First-principles data

chalcopyrite zinc tin arsenide, Re replacing Sn, substitution level 1/8 by r2SCAN → substitution energy 2.41 eV
AgNCO (P2_1/m), Ru-on-Ag substitution (Ru_Ag), 1 of 8 replaced by HSE06 (remark: doubtful: it includes the strain energy of another functional's geometry) → substitution energy 2.08 eV
BaMg2Ag4Zn (R-3m), Li-on-Ag substitution (Li_Ag) (13-fold site), 1 of 16 replaced by r2SCAN → substitution energy -0.07 eV
Sr2Au5Al5 (Pmmm), Pd-on-Au substitution (Pd_Au) (next to 6 Al), 1 of 10 replaced by WC (remark: doubtful: it includes the strain energy of another functional's geometry) → substitution energy -0.39 eV
Sr2Pt3AgAl4 (P-4m2), La-on-Sr substitution (La_Sr), 1 of 8 replaced by PET-OMAD-S (machine-learned potential) → substitution energy -0.59 eV
Ca4Sn2N (I4_1/amd), P-on-N substitution (P_N), 1 of 4 replaced by MACE-MPA-0 (machine-learned potential) → substitution energy 0.54 eV
CoNi2Sn4 (R-3m), Mn-on-Ni substitution (Mn_Ni), 1 of 8 replaced by SOGGA (remark: doubtful: it includes the strain energy of another functional's geometry) → substitution energy 1.06 eV
CaMg8 (I4/mmm), Li substituting for Mg (next to 1 Ca and 11 Mg), 1 in 24 by optPBE-vdW → substitution energy -0.04 eV
Ti3Pt2Ga (P4/mmm), Ge-on-Ga substitution (Ge_Ga), 1 of 4 replaced by r2SCAN → substitution energy 0.01 eV
KHO (P2_1/c), Na-on-K substitution (Na_K), 1 of 24 replaced by LDA (remark: doubtful: it includes the strain energy of another functional's geometry) → substitution energy 0.24 eV
TiAgZn6 (P4/mmm), Sc-on-Ti substitution (Sc_Ti), 1 of 4 replaced by PET-MAD-S 1.6 (machine-learned potential) → substitution energy -0.41 eV
LiNbO3-type zinc metatitanate (R3c), Sc-on-Zn substitution (Sc_Zn), 1 of 8 replaced by LDA (remark: doubtful: it includes the strain energy of another functional's geometry) → substitution energy -4.28 eV
MgTiZn6 (P4/mmm), Cd-on-Mg substitution (Cd_Mg), 1 of 4 replaced by AM05 (remark: doubtful: it includes the strain energy of another functional's geometry) → substitution energy 0.47 eV
La2YScO6 (R3), Ba-on-La substitution (Ba_La) (site 2 of 2), 1 of 6 replaced by LDA (remark: doubtful: it includes the strain energy of another functional's geometry) → substitution energy 4.11 eV
CaRuO4 (I41/amd), Os substituting for Ru, 1 in 8 by HSE06 (remark: doubtful: two programs disagree under PBEsol) → substitution energy -0.24 eV
Pd2Au7CuSn6 (Pm), Ag-on-Au substitution (Ag_Au) (site 6 of 7), 1 of 14 replaced by r2SCAN+SOC (remark: doubtful: it includes the strain energy of another functional's geometry) → substitution energy 0.07 eV